Computed values

According to HSE06 ΔSCF on r2SCAN+rVV10 geometries, a surface Al atom (bonded to 3 O, and to Cl of the adsorbate; 0.5 Å above the adsorbate-free surface's top heavy atom) beside reacted SiCl4 (split into Cl3Si (on Al and O) and Cl (on Al)) on clean α-Al2O3(0001) (at a coverage of 0.73/nm²) (remark: its lab check passed, but had no case like this; its calibration, in a metal, may not carry over; other products may be lower) has a BE(Al 2p3/2) relative to E_vac of the surface prior to adsorption (single-line experimental calibration) of 77.77 eV.
At the PBEsol ΔSCF on r2SCAN+rVV10 geometries level, an Al atom (bonded to O and 2 C, and to N of the surface) of intact adsorbed AlMe2(OiPr) on bare (100) face of TiN (at a coverage of 0.86/nm²) (remark: its lab check passed, but had no case like this; its calibration, in a metal, may not carry over; the hole is probably overscreened in this small cell) shows an Al 2p3/2 core-level binding energy (CLBE, Fermi-level reference, aligned to one measured peak) of 73.63 eV.